Simulation summary

r²SCAN+rVV10 run on a-HfO₂ with F coverage of 6.7 nm⁻², surface Hf atom (bonded to 5 O and F, and to N of the adsorbate; 3.4 Å below the adsorbate-free surface's top heavy atom) beside intact adsorbed SiMe2(NMe2)2, adsorbed at an areal density of 0.84/nm² (remark: one small patch, and a learned potential made the glass; the surface is metastable, as it has a lower form) finished: minimum Hf–O bond length = 1.99 Å, longest Hf–O bond length = 2.47 Å, d(Hf–F) = 2.07 Å, hafnium–nitrogen bond distance to the adsorbate = 2.51 Å
r²SCAN+rVV10 run on Mo(110)-(2×1) with 0.5 ML of O in threefold hollow sites, Hf atom (in C12H27HfO3; bonded to 3 O, and to 2 O of the surface) of reacted Hf(OtBu)4 (split into C12H27HfO3 (on O) and C4H9O (on Mo)), adsorbed at an areal density of 0.55/nm² (remark: other products may be lower) finished: minimum Hf–O bond length = 1.91 Å, longest Hf–O bond length = 1.95 Å, min. Hf-O bond length (to surface) = 2.19 Å, d_max(Hf–O) to the surface = 2.35 Å, z − z(top heavy atom of the adsorbate-free surface) = 1.9 Å